{"formula": "clean MgO(100)", "case": "C atom (bonded to 3 H and N; one of 4 alike) of intact adsorbed W(NtBu)2(NMe2)2, areal coverage of 0.57 per square nanometer", "xc": "r2SCAN+rVV10", "min. C-H bond distance [Å]": 1.09, "C-H bond length (max) [Å]": 1.10, "length of the C–N bond [Å]": 1.46, "height relative to the topmost heavy atom of the surface before adsorption [Å]": 2.9}